Computed values

1. MoS2 (2H polytype, P63/mmc) containing 7.7×10²⁰ Cl atoms per cm³ on 2.08% of its S lattice sites, layered bulk, q = 0 dopants in a periodic supercell, cell fixed at the host r2SCAN+rVV10 lattice, dopant site m, spin-orbit coupling not included: HSE06 on r2SCAN+rVV10 geometries (remark: not checked against measurements; another form is close in energy, and other methods may prefer it) projection of the CBM state onto Cl 1.1 %, conduction-band-edge spin splitting ΔEc (minority − majority) 0.008 eV
2. V_Ga near the interface of pseudomorphic Al0.25Ga0.75N on GaN(0001), GaN (000-1) N-face against Al0.25Ga0.75N, interface 2, 4.2 Å into GaN, site bonded to 4 N: TASK (remark: one site in one model; the defect moves or rebonds away from this site; includes a wider rearrangement of the stack; the same calculation in HSE06 missed its lab check) +3/0 CTL relative to the GaN VBM 0.12 eV
3. fluorite calcium difluoride, hydrogen interstitial defect (H_i), charge +1, D2h symmetry, local vibrational mode: the 3rd highest of 3, a bend or wag of H across its bonds to F and F: RPBE at r2SCAN's lattice harmonic frequency ω 1016 cm-1
4. decomposition of surface-bound (CH3)3CNH2 to surface-bound CH3C(CH2)(CH3)NH2 and H on Rh(111) with 7.9 coadsorbed CO per nm², cell cross-section 1.01 nm^2: RPBE//rev-vdW-DF2 change in transition-state energy from the clean surface, with both energies relative to the gas 0.60 eV
5. interstitial H in amorphous In-Ge-O with an In/Ge atomic ratio of 5/1, N = 155 atoms, sample 2: HISS (remark: a learned potential made the glass; not checked against measurements; corrected for the glass's own relaxation) +1/-1 charge-state transition level measured downward from the CBM (each charge at its preferred site, non-hydride configurations excluded at -1) -1.21 eV, thermodynamic (+1/-1) level measured downwards from the conduction band minimum, with the site optimized separately for each charge state -0.67 eV
6. O dangling bond (single Si back-bond) near SiO2 on Si(111), model no. 2, 0.7 Å into the amorphous SiO2 from interface 2, total charge 0, reaction: O-H → bare O + H in a nearby bond: r²SCAN (remark: one path at one site in one model; not checked against measurements) Ea (forward) 2.73 eV, reverse barrier 0.75 eV, reaction energy ΔEr (EFS − EIS) 1.98 eV
7. amorphous In-Zn oxide (In:Zn = 1:5), O atom (bonded to 4 Zn; 2.62 Å from the defect) at interstitial H (charge -1; as H on metal; nearest metals Zn at 1.6 Å, Zn at 1.6 Å, Zn at 2.6 Å, Zn at 2.7 Å and Zn at 2.9 Å): HSE06 on r2SCAN geometries (remark: such values missed their lab check; a learned potential made the glass; the structure isn't a minimum in HSE06; usually not the lowest form at this charge; includes a lasting rearrangement of the glass) ¹⁷O quadrupole coupling constant (C_Q) 2.66 MHz
8. Ce-doped Zn2SnO4 (P4122), 12.5% Ce_Zn, 3.1×10²¹ cm⁻³, periodically repeated neutral dopants, site with 4 O neighbors, r2SCAN lattice constants of the pristine host, no SOC: TASK on r2SCAN geometries (remark: not checked against measurements) mean energy of the minority-spin Ce f level in the conduction band (above the valence band edge) 6.09 eV, bottom of the minority-spin Ce f level in the conduction band (above the valence band edge) 5.64 eV, top of the minority-spin Ce f level in the conduction band (above the valence band edge) 7.37 eV, filling of the minority-spin Ce f level in the conduction band 0.0 %, share on Ce of the minority-spin Ce f level in the conduction band 82 %
9. ordered Ga0.25Al0.75P (space group P-43m, No. 215), rhenium dopant on an aluminum site (ReAl), ordered alloy: HSE06 (remark: a charge may not be stable) highest stable defect charge state 2 e
10. the reaction Cu(hfac)(cod)* → Cu(cod)* + hfac* on Al-terminated θ-CuAl2(001) precovered with 13.7 H per nm², 1.83 nm² cell, cod: 1,5-cyclooctadiene, hfac: hexafluoroacetylacetonate: harmonic transition-state theory on rev-vdW-DF2 (remark: this method missed its lab check on clean surfaces' barriers; the barrier may be too high, as the path starts above the reactants' lowest state; the saddle has no imaginary mode on a rigid slab; the surface itself rearranges; the layer rearranges into a higher form than its reference, and a lower one may exist; may include a further rebuilding of the surface; any barrier to entering the layer is left out; may be too fast, as any rise to the separated fragments isn't counted) log10 of the reactive sticking probability at 300 °C, assuming no blocking by the layer 0.0
11. Ga dangling bond with three N back-bonds plus an added Cl atom near the interface between SiO2 and the polar faces of GaN, depth 0.6 Å in the GaN, Ga-polar (0001) face against SiO2, interface 1: HSE06 (remark: one site in one model; the site was built around H, so may be tight; a lower structure may be missing; the passivant doesn't stay bonded at the defect; the defect moves or rebonds away from this site; not checked against measurements) Eb(Cl) at constant q = 0 (vs. free Cl atom, Eb > 0 means bound) 3.75 eV, Eb(Cl) at constant q = -1 (vs. free Cl atom, Eb > 0 means bound) 3.79 eV, binding energy (BE) relative to gas-phase atomic Cl (EF − E_VBM = 0 in GaN, positive means bound) 0.82 eV, binding energy with respect to free atomic chlorine for a mid-gap Fermi level in GaN (positive means favourable) 2.43 eV, BE w.r.t. free Cl atom (positive = bound, EF at GaN CB edge) 3.75 eV
12. Ti substituting for Co at the coincidence interface of Si-terminated CoSi2(111) with Ru(0001), 1 solute per 0.86 nm², 7:13 surface unit cell match, twist angle 5.2°, Ru strain 2% and 2%: r²SCAN (remark: not checked against measurements; an idealized interface, with no sites tried inside the Ru) segregation energy from its most stable form, off the lattice sites beside an empty Co site, in bulk CoSi2 (negative if bound) (most stable site) -1.08 eV